Simulation summary

ordered InSe0.5S0.5 in P3m1, no. 156; MACE-MPA-0+D3(BJ) (machine-learned potential) (remark: without LO-TO splitting); highest optical phonon frequency at Γ 272 cm⁻¹
Cd2Mg2ZnSe5 in R3m; r2SCAN; electron effective mass 0.16 m0
ordered Fe2Pt2Al0.5Ga0.5 in P2/m, no. 10; r2SCAN; bulk modulus B 187 GPa
LuNbO4 in P4/nbm, no. 125; r²SCAN+D3(BJ)-ATM; calculated smallest valence-to-conduction band gap at the same k-point 4.017 eV
RhSn2 in Fm-3m, +2% biaxial strain in the (001) plane; PBEsol; calculated band gap 0.0 eV [measured: unstrained RhSn2 (C16, I4/mcm): band gap 0 eV (a metal, no gap)]
ScPdAuZn in F-43m; HSE06; calculated band gap 0.0 eV
ZnCd2Al2Se6 in P1, no. 1; SG4; ΔE_f -0.6 eV per atom
Ag2AcLaSe4 in P2/m; r2SCAN; mass density 6.911 g/cm3; nearest-neighbor distance averaged over all atoms 2.975 Å; unit-cell edge length a 6.760 Å; unit cell dimension b 4.462 Å; unit cell dimension c 7.737 Å; lattice parameter β (conventional cell) 112.5 degrees
CdGaAlSe3Te in P1, no. 1, in the CdInAlSe3Te lattice; GW (G0W0 from r²SCAN); calculated smallest valence-to-conduction band gap at the same k-point 2.719 eV
Ta2V3Re in R-3m, no. 166; HSE12s; DOS within ~0.2 eV of E_F 0.336 states/eV per atom
ordered Si0.5Ge0.5 in P63mc, no. 186; GFN1-xTB (tight binding); lowest optical phonon frequency at Γ (imaginary shown as negative) 34.87 cm⁻¹
KLi2Cu3P2 in R-3m; PET-OMAD-S (machine-learned potential); ΔE_f -0.4 eV per atom
MoAs2 in C2/m, no. 12, at a pressure of 5 GPa; PBEsol (remark: without LO-TO splitting); highest optical phonon frequency at Γ 327 cm⁻¹
α-MoB, +1.5% shear deformation between [110] and [001]; PBEsol; DOS within ~0.2 eV of E_F 0.334 states/eV per atom; strain energy 1.624 meV per atom; shearing stress 3.409 GPa
TiRh4Zn2Mg in P4/mmm; MS-PBEl; DOS within ~0.2 eV of E_F 0.358 states/eV per atom
RbKLiAs in P21/m, no. 11; r2SCAN (remark: without LO-TO splitting); highest optical phonon frequency at Γ 487 cm⁻¹
MnPtF6 in R-3, no. 148, +2% strain applied along the [11-20] axis; PBEsol; largest normal-mode wavenumber at the simulation cell's Brillouin-zone center 545.5 cm⁻¹; maximum local spin moment 3.906 μ_B; strain energy 0.465 meV per atom; σ_uniaxial (tensile > 0) 0.526 GPa
ordered Mg0.5Hg0.5BeTe2 in P3m1, no. 156, in the CdHgBe2Te4 lattice; PET-MAD-S 1.6 (machine-learned potential); lowest optical phonon frequency at Γ (imaginary shown as negative) 24.18 cm⁻¹
Ti2SnS6 in P-3m1, no. 164; M06-SX; calculated band gap 1.3 eV
Mg2InNbO6 in R3; r2SCAN; lowest optical phonon frequency at Γ (imaginary shown as negative) 167.8 cm⁻¹
BaCaZnBi2 in Cmc21, no. 36; r2SCAN; hole effective mass (harmonic mean over directions) 0.197 m0
CoNi3 in R-3m, no. 166, ε_biax = +0.8% in the (0001) plane; EAM (force field); strain energy 1.310 meV per atom; half-trace of the in-plane stress tensor (compression negative) 2.255 GPa
HfS2 in R-3m, no. 166, -0.5% strain applied along the [0001] axis; HSE06+D3; calculated band gap 1.8 eV [measured: unstrained HfS2 (P-3m1): band gap 1.96 eV]
ordered Ga0.8Al0.2As0.4Sb0.6 in Cm, no. 8; r²SCAN+rVV10; volume per atom 26 Å³/atom
Ag2ZnGeSeTe3 in Cm, no. 8; PET-MAD-S 1.6 (machine-learned potential); volume per atom 29 Å³/atom
VCr in Pm-3m; r2SCAN; DOS within ~0.2 eV of E_F 0.965 states/eV per atom; average Fermi velocity 4.610 10⁵ m/s; Voigt–Reuss–Hill shear modulus 37.06 GPa; E_VRH 105.7 GPa; second-order elastic constant C11 390.1 GPa; second-order elastic constant C12 164.4 GPa
NaLi2VO4 in I-42m, no. 121; PET-MAD-S 1.6 (machine-learned potential); Voigt–Reuss–Hill shear modulus 27.81 GPa; E_VRH 71.88 GPa; second-order elastic constant C11 137.4 GPa; second-order elastic constant C12 35.55 GPa; second-order elastic constant C13 50.75 GPa; second-order elastic constant C33 49.08 GPa
RaPbTeO6 in P312, no. 149; r2SCAN; lowest optical phonon frequency at Γ (imaginary shown as negative) 73.89 cm⁻¹; mean high-frequency relative permittivity 3.588; n_∞ (orientational average) 1.894; linear birefringence (e-ray index minus o-ray index) -0.221
CaMgBiH in P4/nmm; LDA (remark: doubtful: it includes the strain energy of another functional's geometry); ΔE_f -0.6 eV per atom
Rh3Au in Pm-3m, no. 221; LDA (VWN); DOS within ~0.4 eV of E_F 1.747 states/eV per atom; maximum local spin moment 0.000 μ_B
Cs2CdSe2 in Ibam, no. 72; PBEsol (remark: doubtful); hole effective mass (harmonic mean over directions) 1.421 m0
PdCu3 in P63/mmc, no. 194; PBEsol; DOS within ~0.2 eV of E_F 0.349 states/eV per atom